Simulation summary

| Compound | Symmetry | Case | Method | Remark | Result |
|---|---|---|---|---|---|
| the gas-phase addition MoO2Br2 + N2H4 → MoO(NH2NH)(OH)Br2 | - | - | PBE0-D3(BJ)//ωB97X-D3(BJ) | not checked against measurements | H(products) − H(reactants) at 298 K -51.9 kJ mol⁻¹ |
| a-HfO₂ surface, no adsorbates | - | reaction Hf(OCH3)4* + 4 H* (on O) → Hf vacancy holding 4 H + Hf(OCH3)4(g) at a top Hf atom (originally bonded to 5 O), 1.19 nm² cell | RPBE//r²SCAN+rVV10 | not checked against measurements; a state may be metastable; one patch of a glass that a learned potential made | desorption energy of the volatile etch product -0.42 eV |
| *CH₃CHC → *CH₂CHC + *H over Ir(111) | - | - | rev-vdW-DF2 | - | C-H bond length in the transition state (breaking bond) 1.49 angstrom; imaginary frequency of the transition state (magnitude, rigid slab) 737 cm⁻¹; Q_ads^TS (Bader, net) -0.28 e; ZPE correction to the forward barrier -0.13 eV |
| hydroxylated (0001) surface of α-Al₂O₃ with a bridging OH density of 15.3 nm⁻² | - | reaction O-H* + O-AlMe2* → (O)2AlMe* + CH4 (later ligand exchange; following O-H* + AlMe3 → O-AlMe2* + CH4; the grafted Al is bonded to one O and one OH of the surface), 1.37 nm² cell | rev-vdW-DF2//r²SCAN+rVV10 | r2SCAN+rVV10 missed its lab check on barriers | activation barrier 0.73 eV; Eb,rev referenced to the adsorbed products 1.97 eV |
| α-cristobalite SiO₂(101) with OSiMe3 and OH coverages of 2.4 and 2.4 nm⁻² | - | C atom (in CHF2; bonded to H and 2 F, and to C of the surface) of reacted CF2 (turned into CHF2 (with H from the slab, on C)), coverage 0.61 per nm² | PBEsol ΔSCF on r²SCAN+rVV10 geometries | its lab check passed, but had no case like this; one of several forms of this termination; other products may be lower | C 1s binding energy (referenced to the vacuum level of the adsorbate-free surface, calibrated to one measured line) 294.75 eV |
| bare Pt(111) | - | reaction HfCpCl3 → Hf(C5H5)Cl2* + Cl* (HfCpCl3 = trichloro(cyclopentadienyl)hafnium), 1.07 nm² cell | r²SCAN+rVV10 | its electronic state is in doubt | dTS(Hf–Cl) of the bond cleaved in the reaction 3.42 angstrom; lower bound on the magnitude of the imaginary vibrational frequency at the transition state 62 cm⁻¹ |
| Si | No. 227 | Al on Si's site at the Lomer edge dislocation, Burgers vector 1/2⟨110⟩, line along ⟨110⟩, glide plane (001), core structure: 5/7 ring, one defect per 15.4 Å of line | HSE06 on r²SCAN geometries | the same calculation in r2SCAN missed its lab check; the crystal between the cell's cores is strongly sheared | segregation energy to the dislocation for charge state -1, sign chosen so that positive means attraction 1.02 eV |
| W-doped 2H-MoS₂ monolayer (free-standing) with W replacing Mo and a neighbouring adsorbed H atom | - | - | r²SCAN+rVV10 | such values missed their lab check | E(0/+) - E_VBM 0.99 eV; E_CBM - E(0/+) 0.78 eV; ε(+1/0) vs. vacuum -5.17 eV; E(-/0) - E_VBM 1.83 eV; E_CBM - E(-/0) -0.06 eV; ε(0/-1) vs. vacuum -4.33 eV |
| an O vacancy near the interface of amorphous Al2O3 on amorphous SiO2 | - | 1.2 Å into the amorphous Al2O3 from interface 1, total charge 0, reaction: the O vacancy + H2 → 2 H on its cations | HSE06 | one path at one site in one model; not checked against measurements | forward activation energy 0.33 eV; reverse reaction barrier 2.68 eV; total-energy change from initial to final state -2.36 eV |
| step in which adsorbed CCCH₂O and adsorbed O react to give adsorbed CCCHO and adsorbed OH on Cu(111) | - | - | harmonic transition-state theory on optB88-vdW//rev-vdW-DF2 | the same calculation in rev-vdW-DF2 missed its lab check on barriers | log10 of the forward rate constant in site⁻¹ s⁻¹ at 200 °C and unit coverages 5.4; log10 of the forward rate constant in site⁻¹ s⁻¹ at 300 °C and unit coverages 6.7; log10 of the forward rate constant in site⁻¹ s⁻¹ at 400 °C and unit coverages 7.6; log10 of the reverse rate coefficient in s⁻¹ per surface site at 300 °C, for unit coverages of the reacting species 2.0 |
| Cu/Re/Cu trilayer of fcc Cu(111) and hcp Re(0001), the Re being 4 atomic planes thick | - | listed from the bottom up, matched at 16:13:16 surface cells, strained by up to 1.1%, each crystal's close-packed rows turned from the last one's by 14° then 14°, the two leads aligned | LAK + Landauer transport | the same calculation in r2SCAN missed its lab check on sharp joins of pure metals; an idealized interface | specific resistance (resistance × area) 2.63 fΩ m²; ⟨R⟩, average electron reflection probability 74.6 %; ballistic Landauer conductance per unit area 0.2833 ×10¹⁵ S/m² |
| low-density a-InGaZnO₄ model with ρ = 5.24 g·cm⁻³ | - | Zn atom (bonded to 4 O at 1.90 to 2.13 Å), defect-free, quenched sample 6 | HSE06 on r²SCAN geometries | such values missed their lab check; a learned potential made the glass | zinc-67 quadrupolar coupling C_Q 27.0 MHz |